Within PET-MAD-S 1.6 (machine-learned potential), the (100) surface of CaCdF4 [Pmmn] (5.8 Å film) is found to have a specific surface energy of 0.78 J/m^2. the orthorhombic Mo₃NbTaTi (0 1 0) surface [Cmm2] (d_slab = 4.5 Å) was studied in PET-OMat-S (machine-learned potential), where its specific surface energy equals 2.28 J/m^2. the orthorhombic NbRuO₄ (1 0 0) surface [Cmmm] (d_slab = 6.5 Å) was studied in SevenNet-0 (machine-learned potential), where its specific surface energy equals 1.00 J/m^2. Within GGA-PBE, the rhombohedral Pb₄S₂SeTe (112̄0) surface [R3m] (d_slab = 8.8 Å) is found to have a specific surface energy of 0.22 J/m^2. Within GGA-PBEsol, the (11-20) surface of GaAlNAs [R3m] (7.1 Å film) is found to have a specific surface energy of 0.31 J/m^2. the monoclinic NiPdGe₂ (0 1 0) surface [P2₁/m] (d_slab = 7.1 Å) was studied in GGA-PBE, where its specific surface energy equals 1.21 J/m^2. the cubic palladium diselenide (0 0 1) surface [Pa3̄] (d_slab = 12.5 Å) was studied in optB86b-vdW (remark: doubtful: it includes the strain energy of another functional's geometry), where its specific surface energy equals 0.52 J/m^2. the elpasolite dipotassium sodium hexafluoroaluminate (1 1 0) surface (d_slab = 11.5 Å) was studied in r²SCAN, where its specific surface energy equals 0.59 J/m^2. Within GGA-PBE, the orthorhombic Hf₄CN (1 0 0) surface [Cmmm] (d_slab = 11.4 Å) is found to have a specific surface energy of 2.36 J/m^2. Within PET-MAD-S 1.6 (machine-learned potential), the (010) surface of La2OS2 [Pnma] (8.2 Å film) is found to have a specific surface energy of 0.93 J/m^2. Within LDA, the tetragonal Li₂ClF (1 1 0) surface [P4/mmm] (d_slab = 11.8 Å) is found to have a specific surface energy of -0.03 J/m^2. The (110) surface of rock-salt BaS [Fm-3m] (4.4 Å film) was studied in WC (remark: doubtful: it includes the strain energy of another functional's geometry), where its specific surface energy equals 0.57 J/m^2. the wurtzite magnesium selenide (101̄0) surface (d_slab = 14.6 Å) was studied in PBE+D3(BJ) (remark: doubtful: it includes the strain energy of another functional's geometry), where its specific surface energy equals 0.59 J/m^2. Within spline MEAM (force field), the (11-20) surface of alpha-Ti [P63/mmc] (4.3 Å film) is found to have a specific surface energy of 1.65 J/m^2. In the lab, Ti (P63/mmc) shows a mean surface energy of 1.7 J/m². Within GGA-PBE, the (001) surface of WMo2Si6 [C222] (6.5 Å film) (remark: doubtful: it includes the strain energy of another functional's geometry) is found to have a specific surface energy of 1.99 J/m^2. the orthorhombic FeMo₂ (0 0 1) surface [Fmmm] (d_slab = 12.9 Å) was studied in GGA-PBE (remark: doubtful), where its specific surface energy equals 2.91 J/m^2.